DFT results

| compound | space group | system | theory | remark | result |
|---|---|---|---|---|---|
| Y₃SiN₂ | P6₃/mmc | - | LDA | - | density ρ 5.36 g/cm3; formation energy ΔE_cp relative to the most competing phases 128 meV/atom; Fermi-level density of states 0.17 per eV per atom |
| LiCd₂GaS₄ | I4̄2m | (110)-oriented surface | r2SCAN+rVV10 | - | E_surf 0.64 J/m^2 |
| Ti2In2C | P-3m1 | (0001) surface | r²SCAN | - | E_surf 0.50 J/m^2 |
| Sm2MnTiO6 | P21/c | (010) surface | HSE06, as a correction to r2SCAN+U+rVV10 | 4f levels left out | ionization potential from the HSE06 hybrid functional 5.40 eV; E_vac − E_CBM (HSE06, most stable face) 2.35 eV |
| MgCd2ZnSe4 | I-42m | (110) surface | r2SCAN+rVV10 | - | E_surf 0.53 J/m^2 |
| orthorhombic ZnSiN2 | Pna21 | - | r²SCAN | no self-trapped carrier was found | hole self-trapping energy 0.00 eV |
| Hf11N12 | P-1 | - | r²SCAN | - | γ (most stable face and termination) 1.47 J/m^2; Φ (lowest-energy face, lowest-energy termination) 2.22 eV |
| Th₂Hg | I4/mcm | (211)-oriented surface | r²SCAN | on (211), with the saddle 0.25 eV below the gas | r²SCAN barrier height E_b for dissociative chemisorption of gaseous NH₃ 0.00 eV |
| TiCrC₂ | R3̄m | - | GGA-PBEsol | - | density ρ 5.76 g/cm3; formation energy ΔE_cp relative to the most competing phases 112 meV/atom; Fermi-level density of states 0.45 per eV per atom |
| Bi₃SbSe₆ | R3̄m | - | r2SCAN+rVV10 | - | magnetic moment 0.00 μ_B/atom |
| Ag₂S₃ | Fdd2 | arsenic replacing sulfur (AsS) | r2SCAN+rVV10, against HSE06's band edges | - | donor ionization energy ΔE_D from the conduction band edge 1.56 eV; acceptor transition level relative to the valence band maximum 0.52 eV; energy separation between the deepest defect level and the nearest band edge 0.52 eV; photon energy ħω_max at the maximum of the defect emission band 1.04 eV; classical energy barrier to non-radiative capture at the defect 1.70 eV |
| Sc₆SiS₅ | C2/m | (101̄)-oriented surface | r²SCAN | - | E_surf 0.69 J/m^2 |
| Mn₅Fe₃ | Cmmm | - | r²SCAN | - | magnetic moment 1.10 μ_B/atom |
| Sr₂Ca₄N₃Cl₃ | P3̄m1 | - | HSE | - | computed band-gap energy 3.21 eV |
| orthorhombic Y₂TiO₅ | Pnma | bromine interstitial (Brᵢ) | the study of a defect (r2SCAN, against HSE06's band edges) | - | E_form (mid-gap Fermi level, growth conditions favoring the defect) 2.70 eV; energy to form the interstitial from its elemental reservoir at a mid-gap Fermi level 1.62 eV |
| BiInS2 | P21/m | (11-1) surface | r²SCAN | - | E_surf 0.19 J/m^2 |
| TiCoSi | P6̄2m | (112̄1)-oriented surface, slab: large | learned potential, on a structure that it relaxed and DFT didn't | - | E_ads(H) from an ML potential on its own relaxed geometry without DFT relaxation -0.92 eV; E_ads(N) from an ML potential on its own relaxed geometry without DFT relaxation -1.44 eV; E_ads(H) − E_ads(N) from an MLIP (MLIP-relaxed structure, no DFT relaxation) 0.52 eV |
| Cd₃BeSe₄ | I4̄2m | - | the study of doping limits (r2SCAN, against HSE06's band edges) | - | n-type doping limit below the conduction band minimum -0.49 eV; p-type pinning level E_pin − E_VBM -0.22 eV |
| Ti2GaGe2Si | Pmma | no spin | r²SCAN | - | ΔH_f -0.46 eV per atom |
| A15 Nb₃Te | - | (221)-oriented surface | r²SCAN | - | E_surf 1.81 J/m^2 |
| W2Ni3Si | P63/mmc | - | r²SCAN | - | shear modulus μ 160 GPa; Young modulus 405 GPa |
| G-phase Zr₆Ni₇Al₁₆ | - | - | r²SCAN | −1.22 eV on another face | E_ad of H using r²SCAN -1.53 eV |
| tungsten aluminum boride MAB phase | - | - | r²SCAN | - | ΔH_f -0.33 eV per atom |
| Mn₂Fe₃Al₄ | P1 | - | r²SCAN | - | B_0 118 GPa |
| CsCl-type VFe | - | element: Fe | r2SCAN, contact part | - | contact contribution to the magnetic hyperfine field at the Fe site 21.1 T |
| CsCl-type HfCo | - | - | r²SCAN | - | lowest formation energy of an A_B + B_A antisite defect pair 3.63 eV |
| TaNiSi | Pnma | - | r²SCAN | - | density ρ 11.20 g/cm3; formation energy ΔE_cp relative to the most competing phases -48 meV/atom; crystal binding energy relative to isolated atoms 6.44 eV per atom; Fermi-level density of states 0.53 per eV per atom |
| SrMg₉Zn₂ | I4₁/amd | - | r²SCAN | - | ΔH_f -0.10 eV per atom |
| ordered KBr₀.₂Cl₀.₈ | R3̄m | - | r²SCAN | - | shear modulus μ 10 GPa; Young modulus 26 GPa |
| BeIn₂GeN₄ | Pmn2₁ | - | r2SCAN+rVV10 | - | B_0 166 GPa |
| InN | F-43m | - | r2SCANh | - | magnetic moment 0.00 μ_B/atom |
| Hf₄GeC₂ | Cmcm | (001)-oriented surface | r2SCAN+rVV10 | - | E_surf 2.43 J/m^2 |